First-principles data

Crystal & System & Theory & Remark & ⁶⁷Zn quadrupolar coupling constant C_Q [MHz] & Quadrupolar asymmetry \\
\hline
amorphous InGaZnO₄ with a low mass density of 5.53 g cm⁻³ & Zn atom (bonded to 5 O; 2.70 Å from the defect) at interstitial H (charge +1; as a hydroxyl; nearest metals Ga at 2.3 Å, Zn at 2.6 Å, Zn at 2.7 Å, Ga at 2.9 Å and In at 3.1 Å) & r2SCAN meta-GGA & such values missed their lab check; a learned potential made the glass & -27.9 & 0.70 \\